When CuAu-ordered CuInS2 (P-4m2) is calculated with WC, the minimum optical phonon frequency ω_min at the Γ point (imaginary modes negative) is 63.65 1/cm, the reflectivity at 589 nm is 26.43 %, the 589 nm refractive index is 2.825, the absorption index k at 589 nm is 0.854, the 193 nm refractive index is 1.826 and the absorption index k at 193 nm is 1.789. Measurements on CuInS2 (chalcopyrite, I-42d) find a refractive index of 2.6.